MFM capacitor at V = 0 (film: Pca21 ZrO2 (001), both electrodes: Hf (0001)), 8 cation planes thick, hcp Hf strained to fit the film, abrupt single-domain model, polarization counted from cubic fluorite, at the interface that the polarization points toward
functional: r2SCAN+rVV10
remark: not checked against measurements; the film reconstructed here
N_contacts/A for O(film)–Hf(electrode): 22.5 per nm²
min. contact length (film O to electrode Hf): 2.14 angstrom
average O–Hf contact length (O in the film, Hf in the electrode): 2.25 angstrom
N_contacts/A for Zr(film)–Hf(electrode): 28.8 per nm²
min. contact length (film Zr to electrode Hf): 3.01 angstrom
average Zr–Hf contact length (Zr in the film, Hf in the electrode): 3.48 angstrom